First-principles data

r2SCAN+rVV10 gives triclinic C₂₀H₃₀N₈O₈ (P1̄) a modulus of elasticity in shear of 4.9 GPa, an elastic modulus of 12.9 GPa, a lateral contraction ratio ν of 0.32, a ρ of 1.44 g/cm³, a K of 10.5 GPa and a Ranganathan–Ostoja-Starzewski anisotropy index of 3.6.